Calculated properties

[PET-MAD-S 1.6 (machine-learned potential)] InSc2Hf in #123 (remark: doubtful: it relaxed to a cell whose proportions differ from the given one's by over 8%): isotropic shear modulus μ (Hill approximation) = 39.12 GPa, Young's modulus E in the Hill approximation = 97.28 GPa, single-crystal elastic constant C11 = 121.1 GPa, single-crystal elastic constant C12 = 13.08 GPa, single-crystal elastic constant C13 = 53.29 GPa, single-crystal elastic constant C33 = 87.65 GPa